First-principles data

N_S in the top S plane paired with the nearest-site N_S in the bottom plane of free-standing ML 2H-WS2 by rev-vdW-DF2 => most stable charge with Fermi level in mid gap 0.00 e
organosilicate glass (SiCOH) with one methyl group to each Si (modelled as Si22C22O33H66), reaction Si-O + H2O → Si-OH + H-O of one molecule with one Si-O bond, at one 1.63 Å bond picked as typical, with the attacked Si bonded to 3 O and 1 C, and the leaving O to 2 Si at an angle of 130° to the bond by rev-vdW-DF2 on r²SCAN+rVV10 geometries (remark: barely checked against measurements; the glass is a bond-switching model; probably about 0.2 eV too low, to judge by coupled cluster on molecules) => transition-state energy (relative to the free gas and the empty glass) 1.19 eV, activation barrier (from the molecule's lowest state beside the bond) 1.57 eV
a-HfO2 (6.7 OH/nm²), reaction O-H* + Hf(MeCp)2Me2 → O-Hf(MeCp)2Me* + CH4 (Hf(MeCp)2Me2 = dimethylbis(methylcyclopentadienyl)hafnium) at a full inhibitor layer of acetic acid (bound by AcOH + OH* → C2H3O2* + H2O; 6.7 per nm²), less one molecule per cell,, cell footprint 1.19 nm², gas pressure set to 10 Pa by transition-state theory on optB88-vdW//r²SCAN+rVV10 (remark: not checked against measurements; a surface atom is drawn up, over an unknown barrier; an unconfirmed saddle; one patch of a glass that a learned potential made; with estimated vibrations) => Arrhenius activation energy of the reaction from the adsorbed state (250 °C) 1.34 eV, log10 of the rate constant of the reaction from the adsorbed state in s⁻¹ (250 °C) -0.5, log10 of the reverse rate constant in s⁻¹ (250 °C) -11.5, log10 of the reaction probability per collision (250 °C) -9.9
SiGe (space group F-43m) doped with 8.7×10²⁰ cm⁻³ P occupying 3.7% of the Si sublattice, chemically ordered alloy, periodic neutral impurities, r2SCAN lattice of the undoped host, spin-orbit coupling neglected by HSE06 on r²SCAN geometries (remark: not checked against measurements) => energy of the conduction valley at L relative to the band edge (undoped host) 0.430 eV, change on doping in the energy of the conduction valley at L relative to the band edge -0.055 eV
α-cristobalite SiO2(101) with 4.9 single Si-OH groups per nm², reaction Ru(chd)(CO)3 → Ru(chd)(CO)2* + CO (neutral ligand's displacement; chd = 1,3-cyclohexadiene), periodic surface cell, 1.63 nm² by transition-state theory on HSE06-D3(BJ)//r²SCAN+rVV10 (remark: not checked against measurements) => log10 of the rate constant of crossing the barrier in s⁻¹ (from the adsorbed state, 100 °C) -7.2, log10 of the rate constant of crossing the barrier in s⁻¹ (from the adsorbed state, 200 °C) -2.7, log10 of the rate constant of crossing the barrier in s⁻¹ (from the adsorbed state, 300 °C) 0.2, log10 of the rate constant of crossing the barrier in s⁻¹ (from the adsorbed state, 400 °C) 2.2
C (Fd-3m), in tension along [110], other stresses relaxed by HSE06 on r²SCAN geometries (remark: past the first instability in r2SCAN; on a coarse k-mesh that may miss the band edges) => band gap (at r2SCAN's highest stress) 0.26 eV
Al2Cu (I4/mcm), interstitial P atom (P_i) by r²SCAN (remark: not checked against measurements) => formation energy relative to that of P's most stable site (extreme Cu-rich limit, where a native defect costs no energy) 0.82 eV, formation energy relative to that of P's most stable site (extreme Al-rich limit, where a native defect costs no energy) 0.71 eV, formation energy relative to that of P's most stable site (chemical potentials midway between their two extremes) 0.60 eV
the aqueous equilibrium [In(H2O)6]³⁺ + C2H6O2 ⇌ [In(C2H6O2)(H2O)5]³⁺ + H2O, ligand, in any protonation state: ethylene glycol by ωB97M-V/SMD//B3LYP-D4 with 12 explicit outer waters (remark: this method missed its lab check; the method's mean absolute error on like measurements is 1.8 log units; a species may have a lower form) => log10 of the binding constant at 25 °C -0.8, standard Gibbs energy of reaction at 25 °C 4.5 kJ/mol
gas-phase reaction [GaH3]2 → 2 GaH3 by ωB97M(2)//PBE0-D3(BJ) (remark: not checked against measurements) => dissociation enthalpy at 298 K 104.2 kJ/mol
amorphous WO3 slab with a surface OH density of 4.1 per nm², modeling the native oxide on tungsten, reaction O-H* + HfCl4 → O-HfCl3* + HCl, cell footprint 1.46 nm², gas pressure set to 10 Pa by transition-state theory on optB88-vdW//r²SCAN+rVV10 (remark: r2SCAN+rVV10 missed its lab check on sticking probabilities; one patch of a glass that a learned potential made) => log10 of the net rate per site in s⁻¹, ignoring competing reactions (150 °C) 4.2, log10 of the net rate per site in s⁻¹, ignoring competing reactions (250 °C) 4.1, log10 of the net rate per site in s⁻¹, ignoring competing reactions (350 °C) 4.1, log10 of the net rate per site in s⁻¹, ignoring competing reactions (450 °C) 4.0
amorphous In-Zn mixed oxide with a molar In-to-Zn ratio of 1:3, O atom (neighbours Zn at 1.90 Å (which has 4 O), Zn at 1.95 Å (4 O), Zn at 2.13 Å (4 O), In at 2.15 Å (6 O); 2.44 Å from the defect) at interstitial H (charge -1; as H on metal; nearest metals Zn at 1.7 Å, Zn at 1.7 Å, Zn at 2.6 Å, Zn at 2.6 Å and Zn at 2.7 Å) by LAK on r²SCAN geometries (remark: such values missed their lab check; a learned potential made the glass; usually not the lowest form at this charge) => quadrupole coupling C_Q of ¹⁷O -1.02 MHz, field-gradient asymmetry η 0.50
amorphous InGaZnO4 (cooled at 270 K/ps), Ga atom (neighbours O at 1.87, 1.90, 1.94 and 2.04 Å; H at 1.70 Å; nearest metal Ga at 3.04 Å; 1.7 Å from the defect) at an O vacancy holding two H (charge 0; as two H on metals; the missing O was bonded to 2 In and 2 Ga; nearest metals Ga at 1.8 Å, In at 2.1 Å, Ga at 2.4 Å, In at 2.5 Å and In at 3.6 Å) by LAK on r²SCAN geometries (remark: such values missed their lab check; a learned potential made the glass) => quadrupole coupling C_Q of ⁷¹Ga 14.5 MHz, field-gradient asymmetry η 0.63
zincblende Si0.5Ge0.5 (F-43m), O–B defect pair (O_i–B_Si), an ordered alloy, charge -1, atom: B with 4 Ge at 2.09 to 2.15 Å, part of the defect by HSE06 ΔSCF on r²SCAN geometries (remark: such values missed their lab check, which had only other elements; one k-point can split like atoms by about 0.3 eV) => core-level B 1s binding-energy shift (relative to B on Ge's site at charge -1) 0.33 eV
gas-phase reaction Sn(NCO)4 → Sn(NCO)3 + NCO by a collision-limit estimate on ωB97M(2)//PBE0-D3(BJ) (remark: not checked against measurements) => log10 of an upper bound on the high-pressure rate constant in s⁻¹ (200 °C) -21.7, log10 of an upper bound on the high-pressure rate constant in s⁻¹ (300 °C) -14.7, log10 of an upper bound on the high-pressure rate constant in s⁻¹ (400 °C) -9.8
Co–I bond in gas-phase CoI by ωB97M-V//ωB97X-D3(BJ) (remark: not checked against measurements; includes a large, rough spin-orbit shift) => bond dissociation energy at 0 K 2.93 eV
amorphous In-Ga-Zn oxide (In:Ga:Zn = 4:1:1), O atom (neighbours Ga at 1.87 Å (which has 5 O), In at 2.08 Å (6 O), In at 2.14 Å (5 O); 2.56 Å from the defect) at an O vacancy (charge 0; the missing O was bonded to 3 In and 1 Zn; nearest metals In at 1.7 Å, In at 2.1 Å, Zn at 2.3 Å, In at 2.4 Å and Zn at 3.3 Å) by LAK with a full core hole on r²SCAN geometries (remark: such values missed their lab check; a learned potential made the glass; it may ionize in a larger cell) => shift of the onset of the O K-edge absorption (relative to the same atom without the defect) -0.14 eV, shift of the centroid of the O K-edge absorption (relative to the same atom without the defect) 0.09 eV
BaSi (Cmcm), at the r2SCAN equilibrium geometry, lattice constants ordered c < a < b by r²SCAN => ballistic conductance per area (across the (001) plane) 0.146 ×10¹⁵ S/m², ballistic conductance per area (across the (100) plane) 0.0777 ×10¹⁵ S/m², ballistic conductance per area (across the (010) plane) 0.0566 ×10¹⁵ S/m², ballistic conductance per area (across the (110) plane) 0.0799 ×10¹⁵ S/m², ballistic conductance per area (across the (101) plane) 0.126 ×10¹⁵ S/m², ballistic conductance per area (across the (011) plane) 0.141 ×10¹⁵ S/m²
gaseous NiF(dmap), name: (1-dimethylamino-2-propoxo)fluoronickel by B2GP-PLYP-D3(BJ)//ωB97X-D3(BJ) (remark: not checked against measurements; spin-contaminated; an electronic state is unsure) => adiabatic electron affinity 0.28 eV, anion vertical detachment energy 0.62 eV
gas-phase reaction ZnH(SiH3) → Zn + SiH4 by r²SCAN-D4//PBE0-D3(BJ) (remark: not checked against measurements) => activation enthalpy at 298 K (one step) 248.3 kJ/mol
H/Si(001)-(2×1) (fully covered apart from the reacting sites), band of the antisymmetric Si-H stretch of SiH3 bonded to Ge (2 modes per cell) at the reacting site after the step SiH3Cl(g) → SiH3* + Cl* (at the two atoms of one dimer (bare Ge and bare Ge)), supercell cross-section 2.4 nm² by r²SCAN+rVV10 (remark: the product may have lower forms) => harmonic wavenumber of the band's lowest mode 2216 cm-1, harmonic wavenumber of the band's highest mode 2230 cm-1, harmonic wavenumber (as seen by a field normal to the surface) 2230 cm-1, harmonic wavenumber (as seen by a field parallel to the surface) 2220 cm-1
(21-31) twin in hcp Hf by PBEsol (remark: the same calculation in r2SCAN missed its lab check; may depend on the cell's size; the boundary is a wide layer) => grain boundary energy 0.836 J/m²
β-Si3N4(0001) with 6.0 NH2 and 6.0 NH per nm², reaction N-H* + SiH3(NiPr2) → N-SiH2(NiPr2)* + H2 (first ligand exchange), 1.50 nm² cell by r²SCAN+rVV10 => highest occupied level of the slab (after the step, with any gaseous product gone, relative to vacuum) -4.35 eV, lowest unoccupied level of the slab (after the step, with any gaseous product gone, relative to vacuum) -0.57 eV, change in the cell's outward dipole (after the step, with any gaseous product gone, from the surface before the step) -0.09 e Å
electron-impact cracking of C3H6 gas to CH3CCH2⁺ + H + 2e⁻, parent molecule: propene by ωB97M-V//ωB97X-D3(BJ) => thermochemical threshold energy at 0 K 11.90 eV
single Sn atom adsorbed on a suspended 2H-WSe2 monolayer by HSE06 (remark: such sites, shapes and spins missed their lab check) => height of the Sn atom above the sheet's outer atomic plane (charge +1) 2.27 Å, Bader charge of the Sn atom (charge +1) 0.68 e, net spin moment (charge 0) 2 μB, distance from the Sn atom to its nearest neighbour, Se (charge 0) 2.73 Å, height of the Sn atom above the sheet's outer atomic plane (charge 0) 2.70 Å, Bader charge of the Sn atom (charge 0) 0.15 e